Compound	Space group	System	Method	Remark	Result
CH3O on Mo(321)	-	1.11 nm² surface supercell	rev-vdW-DF2	-	Φ at 11.7 adsorbates per nm² 2.31 eV; layer-averaged Bader charge of the adsorbates at a surface density of 11.7 nm⁻² -0.62 e
AlCl on Rh(211)	-	1.07 nm² surface supercell	rev-vdW-DF2	-	Φ at 0.9 adsorbates per nm² 5.57 eV; layer-averaged Bader charge of the adsorbates at a surface density of 0.9 nm⁻² 1.13 e; Φ at 2.8 adsorbates per nm² 5.83 eV; layer-averaged Bader charge of the adsorbates at a surface density of 2.8 nm⁻² 1.15 e; Φ at 4.7 adsorbates per nm² 5.53 eV; layer-averaged Bader charge of the adsorbates at a surface density of 4.7 nm⁻² 1.16 e
cobalt metal (Co)	P63/mmc	unsupported 0.99-nm-thick nanosheet with (0001) faces, made, thickness of 5 atomic planes	r2SCAN on rescaled PBEsol geometries	this method missed its lab check on elements' work functions	work function Φ 4.95 eV
Cl-covered Pt(111) at a coverage of 15.0 Cl atoms/nm², starting from the clean surface	-	surface unit cell of 0.80 nm²	r2SCAN+rVV10	a rebuilt layer, which a real surface needn't reach; r2SCAN+rVV10's magnetism here may be an artefact; this method missed its lab check on level shifts	Φ 7.10 eV; work function shift with respect to the unmodified surface 1.31 eV
Ru(10-15) with an adsorbed Me-amd layer	-	1.69 nm² cell, Me-amd: N,N'-dimethylacetamidinate	rev-vdW-DF2	-	Φ at 4.1 adsorbates per nm² 2.44 eV; layer-averaged Bader charge of the adsorbates at a surface density of 4.1 nm⁻² -0.53 e
pristine TiN(100)	-	full inhibitor layer of hexafluoroacetylacetone (enol) (bound by Hhfac → C5HO2F6* + ½ H2), A = 1.78 nm², θ = 2.8 molecules nm⁻²	r2SCAN+rVV10	the full layer is bonded otherwise than a lone molecule	Φ 4.63 eV
Ru2Si	Pnma	unsupported 0.4-nm-thick nanosheet with (010) faces, made, thickness of 2 atomic planes	r2SCAN	this method missed its lab check on elements' work functions	work function Φ 4.69 eV
coherently strained Ru on Ir(100)	-	overlayer coverage Θ = 1 monolayer	r2SCAN+rVV10	-	Φ 5.11 eV; d_min(first layer–Ir_sub) 2.61 Å; Bader charge per atom in the first layer 0.10 e; magnitude of the Hirshfeld spin moment per top-layer atom 0.49 μ_B; d-band center of the topmost atomic layer (EF = 0) -1.49 eV
scandium trialuminide (Al3Sc)	Pm-3m	isolated [110] wire in vacuum, 0.47 nm in diameter,, Al4Sc2 per period, 6 atoms in total	PBEsol on rescaled r2SCAN geometries	this method missed its lab check on elements' work functions	work function Φ 3.72 eV
PtAl	P213	isolated [111] wire in vacuum, 0.75 nm in diameter,, Al13Pt13 per period, 26 atoms in total	r2SCAN	this method missed its lab check on elements' work functions; partly reconstructed from the ideal cut	work function Φ 4.48 eV
single V adatom on suspended graphene containing a triple vacancy	-	landing site, 69 atoms in the sheet supercell	r2SCAN+rVV10	-	work function of the atom-bearing side 4.36 eV
osmium (Os)	P63/mmc	isolated [10-10] wire in vacuum, 0.48 nm in diameter,, 6 atoms in one repeat length	RPBE on rescaled r2SCAN geometries	this method missed its lab check on elements' work functions	work function Φ 4.47 eV
bare Cu(111)	-	full inhibitor layer of phenol (bound by phenol → C6H5O* + ½ H2), 1.48 nm² cell, 4.7 molecules per nm²	r2SCAN+rVV10	the full layer is bonded otherwise than a lone molecule	Φ 4.02 eV
layer of adsorbed cyclopentadienyl (Cp) on the Si-terminated (10-12) surface of NbSi2	-	2.05 nm² surface supercell	rev-vdW-DF2	-	Φ at 3.9 adsorbates per nm² 3.90 eV; layer-averaged Bader charge of the adsorbates at a surface density of 3.9 nm⁻² -0.66 e; Φ at 4.4 adsorbates per nm² 4.05 eV; layer-averaged Bader charge of the adsorbates at a surface density of 4.4 nm⁻² -0.69 e; Φ at 5.9 adsorbates per nm² 3.92 eV; layer-averaged Bader charge of the adsorbates at a surface density of 5.9 nm⁻² -0.65 e
coherently strained Pt film on clean Ta-terminated θ-TaN(0001)	-	film thickness of 3 monolayers	r2SCAN+rVV10	the slab's magnetism may be an artefact	Φ 5.74 eV; d_min(first layer–Ta_sub) 2.72 Å; Bader charge per atom in the first layer -0.54 e; magnitude of the Hirshfeld spin moment per top-layer atom 0.44 μ_B; d-band center of the topmost atomic layer (EF = 0) -2.10 eV
adsorbed layer of atomic chlorine on NiSi(010) (Ni/Si-terminated, cell axes b < a < c)	-	1.16 nm² surface supercell	rev-vdW-DF2	at best metastable in rev-vdW-DF2	Φ at 13.9 adsorbates per nm² 5.65 eV; layer-averaged Bader charge of the adsorbates at a surface density of 13.9 nm⁻² -0.53 e